CsBF$_4$ (Pnma), vacancy-mediated cesium self-diffusion, ion charge: 1, path: the easiest | HSE06 on a learned potential's paths | migration barrier 0.51 eV
(0 0 1)-oriented ordered W$_{0.75}$Mo$_{0.25}$ surface (P2/m), terminated by half a layer of Mo over W | r2SCAN | tensile surface stress averaged over directions 3.0 N/m
sodium phosphide NaP$_{15}$ (P-1), V$_{\mathrm{P}}$, 2i position, fractional coordinates 0.11, 0.91, 0.35 | DD-RSH-CAM (remark: further charges may be stable) | transition level above valence band (+1/0) 1.53 eV | transition level below conduction band (+1/0) 0.66 eV | transition level above valence band (0/-1) 1.62 eV | transition level below conduction band (0/-1) 0.57 eV
CdSb2 (I4122), (110) surface, ending in half a plane of Cd over 2 Sb, from the bulk band edges | HSE06 | electron affinity 4.2 eV
MnSb$_2$F$_{12}$ (P-1) | r²SCAN+U+rVV10 | layer electron affinity 5.59 eV | layer thickness between outermost nuclei 6.82 Å | layer spacing in the crystal 9.19 Å | shortest contact between layers 2.82 Å
bismuth indium sulfide BiInS$_3$ (P2$_1$/m), Mg$_{\mathrm{In}}$ | DD-RSH-CAM | transition level above valence band (+1/-1) 0.55 eV | transition level below conduction band (+1/-1) 1.53 eV
ordered Hf$_{0.5}$Zr$_{0.5}$O$_2$ (Pc), Mg$_{\mathrm{Hf}}$-Ti$_{\mathrm{Hf}}$ associate, ordered alloy structure | HSE06 (remark: the host may rearrange around Mg_Hf–Ti_Hf(+1)) | transition level above valence band (+1/0) 0.78 eV | transition level below conduction band (+1/0) 4.81 eV
scandium hafnium nitride Sc$_2$HfN$_2$ (R-3m), (0001)-oriented surface, terminated by Sc over N | r2SCAN | surface energy 1.4 J/m²
pyrite-type ZnSe2 (Pa-3), (110) surface, ending in ZnSe2 (out of Zn2Se2) over Se, from the bulk band edges | HSE06 | electron affinity 3.8 eV
MgB2C2 (Cmce), Mg vacancy, site 8f at 0 0.22 0.49, in the growth that favours it most | r²SCAN with HSE06 band edges | formation energy with Fermi level at valence band top (charge 0) 3.35 eV | formation energy with Fermi level at valence band top (charge -1) 3.40 eV | formation energy with Fermi level at valence band top (charge -2) 3.62 eV
2H-MoS2 (P63/mmc), interstitial Pt, in the growth that favours it most | r²SCAN+rVV10 with HSE06 band edges (remark: further charges may be stable) | formation energy with Fermi level in mid gap 1.82 eV
AuAlSe2 (P42/m), (100) surface, ending in half a plane of Au over Se | r²SCAN+rVV10 | outer atoms move out from slab middle (Au) -1.17 Å